Calculated properties

At the HSE06 on r2SCAN+rVV10 geometries level, t-Hf0.5Zr0.5O2:Mg (P42/nmc) with 3.12% Mg on the cation sublattice and 1.56% charge-compensating V_O on the O sublattice (stress-free, one quasi-random Zr16Hf15MgO63 cell) (remark: not checked against measurements) shows a theoretical E_gap (counting any defect levels) of 5.77 eV. At the ωB97X-D3(BJ) level, the transition state of the gas-phase oxidative addition Ir(EtCp)(CO) + H2 → IrH2(EtCp)(CO) (triplet path) shows an abs(ν_imag) of 539 cm⁻¹, a Hirshfeld charge of the first reactant fragment of -0.01 e and a net spin population on the first reactant fragment of 1.88.